When Hf substituting for Ti in TiMoSi (space group P31m) (1 in 9) is calculated with DFT-r2SCAN, the substitution energy is 0.0 eV. When Sb_Te (site 1 of 2) in ordered Cd₀.₅Zn₀.₅Se₀.₂₅Te₀.₇₅ (space group C2) (1 in every 12 substituted) is calculated with r2SCAN+SOC (remark: doubtful: it includes the strain energy of another functional's geometry), the substitution energy is 1.7 eV. We ran DFT-r2SCAN on Mg substituting for Cd in cubic perovskite CsCdF3 (space group Pm-3m) (1 in 7) and found that its substitution energy is -3.9 eV. When Co_Cu in CuYBC (space group P4/nmm) (1 in every 8 substituted) is calculated with DFT-HSE06 (remark: doubtful: a missing or small moment may come from starting with too little spin, or none), the substitution energy is 0.2 eV. We ran WC on Ag_Pt (next to 10 Pt and 2 W) in WPt₈ intermetallic (space group I4/mmm) (1 in every 24 substituted) (remark: doubtful: it includes the strain energy of another functional's geometry) and found that its substitution energy is 0.6 eV. When Zn substituting for Mg in MgPb2SnS4 (space group P-1) (1 in 4) is calculated with SG4, the substitution energy is 1.8 eV. We ran r2SCAN+rVV10 on Cd_In in YCo₂In intermetallic (space group Pmma) (1 in every 8 substituted) (remark: doubtful: it includes the strain energy of another functional's geometry) and found that its substitution energy is 0.2 eV. When Al_Si in tribarium silicate (Ba₃SiO₅) (space group P-43m) (1 in every 4 substituted) is calculated with DFT (LDA) (remark: doubtful: it includes the strain energy of another functional's geometry), the substitution energy is 2.3 eV. When C_B in primitive tetragonal Rh₄YB₄ (1 in every 16 substituted) is calculated with DFT-PBEsol, the substitution energy is 1.7 eV. We ran WC on In_Au (6-fold site) in Ni₃Au₃Te₈ (nickel gold telluride) (space group R-3m) (1 in every 6 substituted) (remark: doubtful: it includes the strain energy of another functional's geometry) and found that its substitution energy is -0.6 eV. We ran PET-OMat-S (machine-learned potential) on I_Te in ScPd₅Te (scandium palladium telluride) (space group P4/mmm) (1 in every 4 substituted) and found that its substitution energy is 1.3 eV. When Si_Ge in CoAlGe (cobalt aluminum germanide) (space group P4/nmm) (1 in every 8 substituted) is calculated with DFT-HSE06, the substitution energy is -0.3 eV.